First-principles data

Calculations on α-In2Se3-type monolayer AlInSe3 (Se-Al-Se-In-Se, bottom to top) (relaxed from a polar start, tetrahedral metal below and octahedral metal above) with PBEsol with spin-orbit coupling (remark: not checked against measurements; another form is lower than the polar one) yield an E_VBM(Γ) − E_vac (top side) of -6.032 eV and a Γ-valley conduction band edge Ec relative to the vacuum level on the upper side of -5.146 eV.

Calculations on interstitial H near the interface of amorphous Al2O3 on ZnO(11-20) (0.8 Å into the ZnO from interface 1, bonded to 1 O at charge +1, bonded to 2 Zn at charge -1) with HSE06 (remark: one site in one model; a metastable level; this method missed its lab check) yield a 0/-1 trap level above the ZnO valence band edge of 1.37 eV, a depth of the (0/-1) level below the ZnO conduction band minimum of 1.15 eV, an Et − Ev (0/-1), a-Al2O3 of 1.10 eV and an E_CBM(a-Al2O3) − ε(0/-1) of 4.34 eV.

Calculations on an N vacancy with added H near the interface of SiO2 on the polar faces of Al0.25Ga0.75N (1.3 Å into the Al0.25Ga0.75N from interface 1, the metal face, (0001), of Al0.25Ga0.75N against SiO2) with r2SCAN (remark: one site in one model; the passivant doesn't stay bonded at the defect; the defect moves or rebonds away from this site; its depth differs with its charge; this method missed its lab check) yield a length of the O-H bond, charge +2 of 0.980 angstrom, a harmonic O-H stretch wavenumber, charge state +2 of 3500 cm^-1, an anharmonic ν(O-H), q = +2 of 3287 cm^-1, a harmonic O-D bond-stretching wavenumber, charge state q = +2 of 2548 cm^-1 and an anharmonic ν(O-D), q = +2 of 2435 cm^-1.

Calculations on an ordered monolayer of the thiol C12H23F3S (R-SH → RS* + ½ H2, R = 12,12,12-trifluorododecyl) on pristine (110) facet of Ta with BEEF-vdW on rev-vdW-DF2 geometries (remark: not checked against measurements; a small difference, which magnifies errors) yield a reaction energy per additional molecule as coverage goes from 3.26 to 3.72 nm⁻² (negative if favourable) of -2.2 eV and a reaction energy per additional molecule as coverage goes from 3.72 to 4.35 nm⁻² (negative if favourable) of -2.9 eV.

Calculations on a H-for-Sb substitution (HSb) in zinc-blende AlSb (q = 0, H displaced into an interstitial–vacancy-like geometry, n_def = 1 × 10²⁰ cm⁻³) with PBEsol (partly with r2SCAN force constants) + T-matrix and Boltzmann transport (remark: the same calculation in r2SCAN missed its lab check; rough, as an atom is too loosely held to be harmonic) yield a ⟨τph-def⁻¹⟩ at 0.5 THz of 9.2 ns⁻¹, a ⟨τph-def⁻¹⟩ at 1 THz of 210 ns⁻¹, a ⟨τph-def⁻¹⟩ at 1.5 THz of 100 ns⁻¹, a ⟨τph-def⁻¹⟩ at 2 THz of 110 ns⁻¹ and a ⟨τph-def⁻¹⟩ at 3 THz of 180 ns⁻¹.

Calculations on nitrogen vacancy (V_N) in the vicinity of the Al2O3/GaN(0001) interface (d = 0.9 Å into GaN, interface 2: N-polar GaN(000-1)/Al2O3) with HISS (remark: one site in one model; a lower state of another sort isn't counted; the same calculation in HSE06 missed its lab check) yield a +3/+1 trap level above the GaN valence band edge of 1.17 eV.

Calculations on the third transition state in the aqueous cleavage of the W-O bond of WO2(OH)-OWO2OH (a cluster model of WO3) by H3PO4 (1 further explicit water, etchant at 1 mol/L, a path on which the metal first binds the new group; at this point: W-O breaks) with ωB97M-V/SMD//B3LYP-D4 yield an IAO-derived charge of the tungsten center of 2.09 e and a q_IAO(leaving O) of -0.66 e.

With rev-vdW-DF2, we obtain for a parallel bilayer of GaSe-type AlS on GaS midway between AbbA BccB and AbbA CaaC stacking (stacking written from the bottom layer up, anion sites capitalized, lattice mismatch fully accommodated by strain) (remark: not checked against measurements) a sliding energy measured from the AbbA BccB registry of 12.66 meV per unit cell, an interlayer distance between facing atomic planes of 3.262 angstrom and a potential step (top vacuum minus bottom vacuum) of 24.6 mV.

Calculations on the reaction O-Zr(NMe2)3* + H2S → O-Zr(NMe2)2(SH)* + HNMe2 (co-reactant's ligand exchange; following O-H* + Zr(NMe2)4 → O-Zr(NMe2)3* + HNMe2; the grafted Zr is bonded to one O and one OH of the surface) on SiO2(101) (α-cristobalite, 4.9 single silanols/nm²) (lateral cell size 1.63 nm²) with r2SCAN+rVV10 (remark: the starting surface has a lower form) yield a saddle-point distance R(H···N) of the bond formed in the reaction of 1.51 angstrom, a saddle-point distance R(Zr···S) of the bond formed in the reaction of 3.28 angstrom, a TS bond length of the scissile S-H bond of 1.52 angstrom, a TS bond length of the scissile Zr-N bond of 2.13 angstrom and a lower limit on νi of the TS imaginary mode of 404 cm^-1.

Calculations on interstitial C near the interface of SiO2 on 4H-SiC(11-20) (4.6 Å into the amorphous SiO2 from interface 2, bonded to 1 O + 1 Si at charge +2, bonded to 1 O + 2 Si at charge -2) with HSE06 (remark: one site in one model; includes a wider rearrangement of the stack; its rebonding leaves an atom further out short of a bond; not converged with the cell's size; this method missed its lab check) yield an effective correlation energy U_eff at charge state +1 of -1.38 eV.

With RPBE on r2SCAN geometries, we obtain for an Re atom inserted into amorphous Mo2C (relaxed from the largest voids, site-averaged) (remark: not checked against measurements; a learned potential made the glass) an E_sol (ref. bulk Re) of 1.26 eV.

Calculations on an In atom inserted into amorphous NbN (relaxed from the largest voids, site-averaged) with PBEsol on r2SCAN geometries (remark: the same calculation in r2SCAN missed its lab check; a learned potential made the glass; other atoms move most in some hops; an estimate, as the glass settled further at some sites; the glass settled further at some sites; single hops understate the barrier to diffusion) yield an E_sol at the saddle point of the easiest hop, referenced to bulk In of 3.38 eV.

With r2SCAN+rVV10, we obtain for an MFM capacitor at V = 0 (film: Pca21 Hf0.5Zr0.5O2 (001), both electrodes: RuO2 (100) with O termination) (8 cation planes thick, ordered alloy, rutile RuO2 strained to fit the film, abrupt single-domain model, polarization counted from cubic fluorite, with 1/2 O added and 1/2 H added for each outermost cation at its top interface, polarized toward the top interface, at the interface that the polarization points toward) (remark: not checked against measurements; the film reconstructed here) an areal density of O-H bonds of 3.8 per nm², a shortest length of O-H bonds of 0.99 Å and a mean length of O-H bonds of 1.00 Å.

With rev-vdW-DF2//r2SCAN+rVV10, we obtain for the etch step SF6(g) → 3 F (each on 1 Hf) + SF3 (near the surface, with no covalent bond to it), where the SF3 is held as a cation (SF6 breaking its S-F bond) on clean (-111) facet of m-HfO2 (A = 1.31 nm² per surface cell) (remark: not checked against measurements) an E(lowest product found) − E(separated reactants) for the same dissociation (product bonding may differ from the equation) of -1.79 eV.

Calculations on the nearest metal to an H on metal at interstitial H (charge -1) in amorphous In-Ga-Zn-O (In:Ga:Zn = 3:1:1) with r2SCAN ΔSCF (remark: not checked against measurements; a learned potential made the glass; some sites include a lasting rearrangement of the glass; most sites probably have a lower form) yield a 1σ spread of the Zn 2p core-level binding-energy shift over 11 sites where that atom is Zn of 0.15 eV.

Calculations on a Sc-for-Hf substitution (ScHf) in ordered Hf0.5Zr0.5O2 in No. 7 (polar orthorhombic phase, Hf and Zr in alternate (001) planes, charge 0, spin 1/2, about C1 symmetry, nucleus: O with 2 Zr at 2.04 to 2.14 Å and 1 Hf at 2.15 Å, 2.77 Å from the atom with the most spin) with r2SCAN on HSE06 geometries (remark: a lower, rearranged state exists; in a test radical the isotropic part was over 25% off the all-electron value) yield a ¹⁷O hyperfine coupling (Axx + Ayy + Azz)/3 of -5.68 MHz and an electron–nuclear dipolar coupling constant T for ¹⁷O (A∥ = A_iso + 2T) of -4.79 MHz.

With r2SCAN on HSE06 geometries, we obtain for Ni on Al's site in wurtzite AlN in P63mc (charge -2, spin 1/2, about Cs symmetry) a combined contribution of all aluminum atoms to the net spin magnetisation of -0.02 electrons, a combined contribution of all nitrogen atoms to the net spin magnetisation of 0.07 electrons and a combined contribution of all nickel atoms to the net spin magnetisation of 0.95 electrons.

With B3LYP-D4/C-PCM with no outer waters, we obtain for [Pd(C3H2O4)2]²⁻(aq) (square planar, singlet, ligand bound by 4 carboxyl O; ligand, in any protonation state: malonate) a largest harmonic wavenumber of 3165 cm^-1.

Calculations on HfO2 (polar orthorhombic, No. 29) doped with Ca and Ta on 6.25% and 12.5% of the cation sites respectively (cell relaxed to zero stress, single Hf26Ta4Ca2O64 SQS, all units switched together via the tetragonal structure) with r2SCAN+rVV10 (remark: not checked against measurements) yield a polarization reversal barrier of 68.9 meV per formula unit, a ΔE(reversed − initial), same dopant site occupancy of -14.8 meV per formula unit and a spontaneous polarization Ps (half the switched charge along c) of 53.3 μC/cm².

With RPBE on r2SCAN+rVV10 geometries, we obtain for an MFM capacitor at V = 0 (film: Pca21 Hf0.5Zr0.5O2 (001), both electrodes: TiN (111) with Ti termination) (8 cation planes thick, ordered alloy, rock-salt TiN strained to fit the film, single domain, polarization counted from cubic fluorite, with Ge in place of all the outermost cations at its top interface, polarized away from the top interface) (remark: the same calculation in HSE06 missed its lab check; an interface reacted; the film became distorted at an interface) a φBn at the interface where P points from the electrode into the film of 2.15 eV, an electron barrier Φe at the interface with positive bound polarization charge of 0.41 eV, a p-type Schottky barrier with polarisation pointing away from the interface of 2.03 eV and a p-type Schottky barrier with polarisation pointing towards the interface of 3.78 eV.

With r2SCAN+rVV10 with HSE06 band edges, we obtain for an Ar interstitial (Ar_i) in ordered AlSb0.75As0.25 in No. 215 (ordered structure, atoms exchanged with the bulk elements) (remark: a lower state may be missing; not checked against measurements) a defect formation energy at mid-gap of 3.23 eV and an energetically most favorable charge state, Fermi level halfway between VBM and CBM of 0.00 e.

With r2SCAN, we obtain for layered hexagonal AlN alloyed with Zn and Zr (16.7% and 16.7% of the cation sublattice, respectively), flat layers imposed (on a wurtzite-phase (0001) template at -2% epitaxial strain, single quasirandom Al32Zn8Zr8N48 supercell) (remark: not checked against measurements) a total energy difference with respect to the wurtzite-phase film of 444.9 meV per formula unit.

Calculations on BH3 on Rh(211) with 5.6 preadsorbed Cl atoms per nm² (lateral cell area: 1.07 nm²) with rev-vdW-DF2 yield a nearest surface Rh distance from adsorbate B of 2.12 angstrom, a nearest surface Rh distance from adsorbate H of 1.78 angstrom and a longest B-H bond length in the adsorbate of 1.49 angstrom.

With harmonic transition-state theory on rev-vdW-DF2, we obtain for Si2H6* dissociating into SiH3SiH2* and H* on Ru/Si-terminated RuSi (CsCl type) (110) precovered with 3.1 PF3 per square nanometre (lateral cell area: 0.97 nm²) (remark: this method missed its lab check on clean surfaces' barriers; an adsorbate has partly split; it may split as it lands) a base-10 logarithm of the forward reaction rate constant in s⁻¹ at 200 °C of 4.9, a base-10 logarithm of the forward reaction rate constant in s⁻¹ at 300 °C of 6.3 and a base-10 logarithm of the forward reaction rate constant in s⁻¹ at 400 °C of 7.3.